Simulation summary

Within LAK, AgAuInAlS₂Se₂ (C2) (remark: doubtful: it includes the strain energy of another functional's geometry) is found to have an excess enthalpy over a mechanical mixture of C2 Au₂InAlS₂Se₂ and C2 Ag₂InAlS₂Se₂ of 28.11 meV per atom.